[r²SCAN] ordered Ni3In0.5Al0.5 (P4/mmm): bulk modulus = 186 GPa
[r²SCAN+rVV10] TiSnS3 (Pnma): bulk modulus = 36 GPa
[r²SCAN] Li4GeO4 (Cmcm): bulk modulus = 91 GPa
[r²SCAN] La2PdAu (P21/m): bulk modulus = 70 GPa
[r²SCAN+rVV10] Y(OH)2I (P21/m): bulk modulus = 40 GPa
[r²SCAN] sodium zinc orthosilicate (Pc): bulk modulus = 85 GPa
[r²SCAN] La(CN2)F (Cmcm): bulk modulus = 105 GPa
[r²SCAN] La2Rh4Sn3As (P-4m2): bulk modulus = 122 GPa
[r²SCAN] Ca2Pt3Al (R-3m): bulk modulus = 125 GPa
[r²SCAN] Sc2ZrPd4Ge4 (Immm): bulk modulus = 142 GPa
[r²SCAN+U] Ca2CrSbO6 (P21/c): bulk modulus = 176 GPa
[r²SCAN] Ti2Rh2Cu2InAl (P-4m2): bulk modulus = 168 GPa